hexagonal gallium(III) sulfide
functional: HSE06
formation energy: -0.8 eV per atom
expt.: Ga2S3 (Cc): formation enthalpy = -516.3 kJ/mol, or -1.07 eV/atom (298 K)

GaRh2V in P4/mmm, (110) face, film thickness 7.9 Å
functional: LDA
density of states within about 0.2 eV of the Fermi level: 0.828 states/eV per atom

TlLaSe2 in R-3m, neutral La vacancy, 28-atom cell, μ_i = μ_i(pure element)
functional: MACE-MPA-0 (machine-learned potential)
formation energy: 6.9 eV

RuNi3Al4 in P4/mmm, Pt substituting for Ni (next to 8 Al and 6 Ni), 1 in 12
functional: HISS
density of states within about 0.4 eV of the Fermi level: 0.233 states/eV per atom

Sr2GdRuO6 in P21/c, neutral Gd-on-Ru antisite, 40-atom cell, from the pure elements
functional: SevenNet-l3i5+D3(BJ) (machine-learned potential)
remark: not the ground state
formation energy: -3.6 eV

1T-palladium diselenide, 2D form, 4L
functional: HSE06+D3(BJ)
density of states within about 0.2 eV of the Fermi level: 0.270 states/eV per atom

ilmenite-type zinc metasilicate, (11-20) face, film thickness 7.1 Å
functional: PET-MAD-S 1.6 (machine-learned potential)
surface energy: 1.3 J/m²

Hf2TiSSe5 in P1
functional: HSE06+D3
lattice constant a: 3.654 Å
lattice constant b: 7.221 Å
lattice constant c: 8.893 Å
density: 6.390 g/cm³
mean distance to the nearest neighbour: 2.559 Å
mean distance from Ti to its 6 nearest neighbours: 2.565 Å

Rb2NbCl6 in Fm-3m, Br substituting for Cl, 1 in 24
functional: GGA-PBEsol
density of states within about 0.4 eV of the Fermi level: 0.767 states/eV per atom

InAuSc, film with its surfaces parallel to the (11-20) planes, thickness of about 9 Å, with substitution of the outermost In by Ga
functional: OFR2
work function: 4.1 eV

γ-Si3N4 in Fd-3m, Pd substituting for Si (6-fold site), 4.17% Pd
functional: r2SCAN+SOC
calculated widest gap near the Fermi level: 3.064 eV
calculated gap between filled and empty levels: 3.064 eV
expt.: undoped Si3N4 (c (cubic), Fd-3m): band gap = 4.8 eV

MnBi2GeS6 in R3, Cd substituting for Bi (site 1 of 2), 1 in 6
functional: GGA-PBEsol
remark: not the ground state; doubtful: the moment doesn't fit the electron count, so bands are partly filled on this k-mesh
net spin moment of the cell: 8.875 μB
largest spin moment on one atom: 2.721 μB